Calculated properties

According to r²SCAN, the (130) face of Ir2Cu3Ge2 (No. 72) (remark: perhaps lowered by a distortion) has a specific surface energy of 1.15 J/m².
At the r²SCAN level, the (11-20) face of theta-tantalum(III) nitride (No. 187) shows a specific surface energy of 3.48 J/m².